Calculated properties

Al2BeSiP4 in I-4 | DFT (r2SCAN) | calculated density 2.40 g cm⁻³ | E_compound − E_competing phases 18 meV atom⁻¹ | cohesive energy of the solid 4.23 eV/atom
Sn2ZnSiO5 in P1 | r2SCAN+rVV10 | calculated density 5.06 g cm⁻³ | E_compound − E_competing phases 70 meV atom⁻¹ | cohesive energy of the solid 5.06 eV/atom